Calculated properties

otherwise clean InN(10-10), reaction SiH3* → SiH2* + H* (decomposition of an adsorbed fragment; the group's H moves to a surface N atom that is two bonds from its site, and its Si atom bonds to a surface In atom that is three or more bonds from its site) at two bonded surface atoms (In-H and N-SiH3), 1.61 nm² cell / rev-vdW-DF2//r2SCAN+rVV10 (remark: r2SCAN+rVV10 missed its lab check on barriers) / activation energy 1.10 eV